{"formula": "cobalt aluminide", "sg": "Pm-3m, #221", "case": "in compression along [111], other stresses relaxed", "xc": "r2SCAN", "E (small strain) [GPa]": 388}